Calculated properties

rev-vdW-DF2 predicts that NbMoS4 in P-3m1 (on the lattice of NbMoSe4) has a DOS near EF (about ±0.4 eV) of 0.393 states/eV per atom. rSCAN gives Fe2TeS6 in P4_2/mnm, no. 136 (at p = 20 GPa) a DOS near EF (about ±0.4 eV) of 0.412 states/eV per atom, a near-EF spin polarization of -28.09 % and a largest local magnetic moment (spin contribution) of 1.248 Bohr magnetons.